DFT results

Compound  Symmetry  System  Functional  Result
cubic lead(IV) sulfide (PbS2)  No. 227  -  HSE06  volume 26 Å³/atom
Ti3Ru  Immm  +2% biaxial strain in the (001) plane, other dimensions held  r²SCAN+SOC  density of states within about 0.2 eV of the Fermi level 1.029 states/eV per atom; mean Fermi velocity 2.610 10⁵ m/s